DFT results

* reduced-density amorphous InGaZnO4 (ρ = 5.24 g cm⁻³), Zn atom (bonded to 4 O; 1.81 Å from the defect) at an O vacancy (charge +2; the missing O was bonded to 2 Ga and 2 Zn; nearest metals Zn at 1.8 Å, Zn at 2.5 Å, Ga at 2.5 Å, Ga at 2.6 Å and Zn at 3.5 Å): LAK on r2SCAN geometries (remark: such values missed their lab check; a learned potential made the glass; includes a lasting rearrangement of the glass) quadrupole coupling C_Q of ⁶⁷Zn 23.4 MHz